Simulation summary

We ran DFT (r2SCAN) on the (1 1 0) surface plane of monoclinic CoCr2Se4 (C2/m, #12) (3.4 Å thick) and found that its net magnetic moment μ is 1.00 μ_B/atom. We ran hybrid DFT (HSE06) on a neutral vacant Zr site in monoclinic F6K2Zr (C2/c, #15) (periodic cell with 54 atoms) and found that its mean radial displacement of the defect's first coordination shell (positive outward) is -0.077 Å and its maximum host-atom displacement is 1.286 Å. When Sr substituting for Nb in 1T-NbSe2 (P-3m1, #164) (1 in every 9 substituted) is calculated with r²SCAN+rVV10, the substitution energy is 0.38 eV. We ran BEEF-vdW on the (0 1 0) surface plane of monoclinic BaCuLaS3 (P21/m, #11) (6.1 Å thick) and found that its ionisation energy is 4.19 eV.